A-type lanthana, defect pair of a nitrogen substitutional on oxygen and a nitrogen substitutional on oxygen, charge +3, spin 1/2, on the O site with 4 La at a mean 2.39 Å and the O site with 4 La at a mean 2.39 Å, about Ci symmetry, nucleus: La with 6 O at 2.34 to 2.71 Å and 1 N at 2.98 Å, 2.98 Å from the atom with the most spin, mean of 2 alike
functional: HSE06
remark: the isotropic part lacks core polarization
lanthanum-139 principal hyperfine constant closest to zero: -3.21 MHz
lanthanum-139 principal hyperfine constant A$_2$ (second largest in magnitude): -3.70 MHz
largest-magnitude principal value of the HFC tensor A(¹³⁹La): -4.15 MHz

HZO (HfZrO$_4$) in Pc, defect pair of a magnesium substitutional on hafnium and a lanthanum substitutional on hafnium, polar orthorhombic phase, Hf and Zr in alternate (001) planes, charge 0, spin 1/2, about C1 symmetry, nucleus: La with 8 O at 2.20 to 2.98 Å, part of the defect, 4.46 Å from the atom with the most spin
functional: HSE06
remark: a lower, rearranged state exists; the isotropic part lacks core polarization
lanthanum-139 principal hyperfine constant closest to zero: -0.21 MHz
lanthanum-139 principal hyperfine constant A$_2$ (second largest in magnitude): -0.35 MHz
largest-magnitude principal value of the HFC tensor A(¹³⁹La): 1.08 MHz